{"formula": "tetragonal BaRu₂P₂", "sg": "I4/mmm, No. 139", "xc": "linear response in PBEsol", "electron-phonon coupling λ": 0.21}
{"formula": "TiGeSi", "sg": "Cmcm", "xc": "linear response in r2SCAN", "electron-phonon coupling λ": 0.18}
{"formula": "orthorhombic SrSn₅", "sg": "Immm, No. 71", "xc": "linear response in PBEsol", "electron-phonon coupling λ": 0.74}
{"formula": "hexagonal ZrPtAl", "sg": "P-62m, No. 189", "xc": "linear response in PBEsol", "electron-phonon coupling λ": 0.66}